formula; system; theory; result
H-covered Si(001)-2×1, with one Ge atom just under the site; reaction H* + H* → H2(g) (recombinative desorption) at the two atoms of one dimer (Si-H and Si-H), 2.36 nm² cell; r²SCAN+rVV10; "transition-state interatomic distance of the H–H bond made in the reaction 0.96 Å; TS bond length of the shorter of the two Si–H bonds that are cleaved 1.69 Å; transition-state interatomic distance of the Si–H bond broken in the reaction, larger of two values 2.12 Å; νi(TS), lower bound 843 cm⁻¹"
(101)-oriented alpha-cristobalite SiO₂ with a silanol number of 4.9 OH/nm2 (all single silanols); "reaction O-InMe2* + H → O-InMe(CH2)* + H2 (hydrogen abstraction by a radical; following O-H* + InMe3 → O-InMe2* + CH4; the grafted In is bonded to one O and one OH of the surface), 1.63 nm² cell"; r²SCAN+rVV10; "H-H distance at the transition state (a bond that the reaction forms) 0.91 Å; saddle-point distance R(C···H) of the bond broken in the reaction 1.39 Å; lower bound on the magnitude of the unstable-mode frequency at the transition state 1070 cm⁻¹"